First-principles data

compound & symmetry & theory & result & observed \\
\hline
I7 Po1 Ta3 & No. 156 & r2SCAN+rVV10 & heat of formation -0.5 eV/atom & - \\
Ba1 Bi1 Se3 & No. 12 & r2SCAN+rVV10 & hole effective mass along the b axis 0.18 m_e; hole eff. mass (9° from c) 1.0 m_e; m* of holes at 9° from the normal to (100) 1.3 m_e & - \\
La2Rh4Bi3 & Cmce & DFT (r2SCAN) & plasma frequency 2.41 eV; rms electron group velocity at EF 2.69 ×10⁵ m/s; ρ·λ 25.4 ×10⁻¹⁶ Ω m²; plasma frequency along the direction where it is lowest 2.20 eV; largest principal plasma frequency 2.67 eV; ρλ along the most favorable axis 21.5 ×10⁻¹⁶ Ω m² & - \\
Cu2 S3 Sr2 & No. 12 & hybrid DFT (HSE06) & theoretical VBM–CBM gap 1.9 eV & - \\
Au2 Ba1 Ge1 Se2 Te2 & No. 5 & r2SCAN+rVV10 & electron effective mass 0.66 m_e & - \\
CdZnTe2 & Cm & r2SCAN+rVV10 & shear modulus μ 17.6 GPa; Young's modulus (Y) 46.9 GPa; negative ratio of transverse to axial strain 0.33; crystal density 5.75 g cm⁻³; bulk modulus −V(∂P/∂V) 46.4 GPa; universal elastic anisotropy index 0.26 & - \\
C14H20Se4 & No. 14 & r2SCAN with spin–orbit coupling & spin splitting of the valence band 0.00 meV; coefficient α of the SOC-induced valence-band spin splitting 0.00 eV Å; spin splitting ΔCB 0.00 meV; spin-splitting strength α in the conduction band 0.00 eV Å & - \\
C4H10O & No. 1 & r2SCAN+rVV10 & shear modulus μ 5.1 GPa; Young's modulus (Y) 13.4 GPa; negative ratio of transverse to axial strain 0.31; crystal density 1.12 g cm⁻³; bulk modulus −V(∂P/∂V) 11.1 GPa; universal elastic anisotropy index 5.8 & - \\
Ag1 La5 O7 S5 Ti2 & No. 62 & hybrid DFT (HSE06) & theoretical direct gap Eg^dir 2.74 eV; theoretical band gap with SOC 2.70 eV & band gap 2.2 eV \\
U3Pd3Sb4 & I-43d & DFT (r2SCAN) & VB1–VB2 splitting in the spin channel of the VBM 0.00 eV & - \\
Cu2 O2 Tl1 & No. 74 & r2SCAN+U & dNN(Cu–O) 1.84 Å; dNN(Tl–O) 2.42 Å & - \\
Cl6 Co1 Fe1 Rb1 & No. 5 & r2SCAN+U+rVV10 & heat of formation -1.3 eV/atom & - \\